GFN1-xTB (tight binding) gives In3PAs2 (space group Imm2) a Debye temperature (elastic) of 200.8 K.
r²SCAN gives tetragonal Ga2AlP3 (space group I-4m2) (constrained to the Ga2AlAs3 lattice) a Debye temperature (elastic) of 455.0 K.
rev-vdW-DF2 predicts that cubic germanium(II) sulfide (space group Fm-3m) has a Debye temperature (elastic) of 411.7 K.
vdW-DF2 predicts that CuAu-I ordered In0.5Ga0.5As (space group P-4m2) (remark: doubtful) has a Debye temperature (elastic) of 241.8 K.
GGA-PBEsol predicts that cinnabar-type cadmium(II) telluride has a Debye temperature (elastic) of 173.8 K. As measured, CdTe (F-43m) has a Debye temperature of 162 K.
rigid-ion Morse (force field) predicts that Mg2SnO4 (space group Pbam) has a Debye temperature (elastic) of 581.2 K.
GFN1-xTB (tight binding) predicts that triclinic Sn2Ge5Si5 (space group P1) has a Debye temperature (elastic) of 322.7 K.
DFT-LDA predicts that orthorhombic ordered ZnSe0.75Te0.25 (space group Pmm2) has a Debye temperature (elastic) of 269.0 K.
GGA-PBE predicts that L12 Pd3Fe has a Debye temperature (elastic) of 345.5 K.
SevenNet-l3i5 (machine-learned potential) predicts that monoclinic In2GaAl3N3As3 (space group Cm) has a Debye temperature (elastic) of 290.3 K.
MACE-MPA-0 (machine-learned potential) predicts that Th2CoN3 (space group Immm) has a Debye temperature (elastic) of 367.5 K.
DFT-LDA predicts that B2 FeCo has a Debye temperature (elastic) of 509.8 K.